Computed values

Zn2SnGeO6 (space group R3), biaxially strained by +0.8% in the (0001) plane by GGA-PBEsol -> conduction-band effective mass 0.19 m0